First-principles data

With optB88-vdW, we obtain for Na4IrS4 (sodium iridium sulfide) (space group #12) (remark: not the ground state; doubtful: it includes the strain energy of another functional's geometry) a formation energy of -0.81 eV/atom. With r2SCAN+D3(BJ), we obtain for Zr4S5Se2Te (space group P3m1) a formation energy of -1.50 eV/atom.